r²SCAN+rVV10 predicts that sodium tantalum niobium oxide (Na$_2$TaNbO$_6$) (R$\bar{3}$, no. 148) (remark: doubtful) has a conduction-band effective mass of 0.51 m₀.

HSE06 gives Al$_2$BP$_3$ (C222$_1$, no. 20) (C2221 site ordering) (remark: doubtful: it includes the strain energy of another functional's geometry) a total-energy difference E − E(ordered I$\bar{4}$m2) of -82.17 meV/atom.

LDA gives cubic perovskite lanthanum aluminate (+1.6% (001) biaxial strain) (remark: doubtful) a hole conductivity effective mass (directional harmonic mean) of 0.893 m₀.

rev-vdW-DF2 predicts that ordered W$_{0.5}$Mo$_{0.5}$S$_2$ (P$\bar{6}$m2, no. 187) has a V/N of 18.0 Å³ per atom.

SCAN gives GaY$_2$BN$_4$ (P3m1, no. 156) a calculated min. direct gap of 1.422 eV.

PBE gives chalcopyrite copper aluminum ditelluride (remark: without LO-TO splitting) an ω$_{max}$(Γ) of 306 cm-1.

revPBE gives tantalum niobium sulfide (TaNbS$_5$) (I4mm, no. 107) an electronic density of states near the Fermi level (within about 0.2 eV) of 0.448 states/eV per atom.

SevenNet-0 (machine-learned potential) gives Ca$_3$SO$_6$ (Cmcm, no. 63) (under an applied pressure of 2 GPa) a V/N of 16.2 Å³ per atom.